Simulation summary

| Crystal | Symmetry | Method | Result |
|---|---|---|---|
| MgRh₅Zn₄ | P4/mmm | DFT-r2SCAN | field gradient Vzz (Mg) 0.14 ×10²¹ V/m²; field gradient's asymmetry (Mg) 0.00; quadrupole coupling size (Mg) 0.687 MHz; highest NQR line (Mg) 0.206 MHz |
| Bi₂NiRhO₆ | P2₁/c | r2SCAN+U | field gradient Vzz (Bi) -9.55 ×10²¹ V/m²; field gradient's asymmetry (Bi) 0.40; quadrupole coupling size (Bi) 97.5 MHz; highest NQR line (Bi) 16.0 MHz; field gradient Vzz (Ni) -1.54 ×10²¹ V/m²; field gradient's asymmetry (Ni) 0.88 |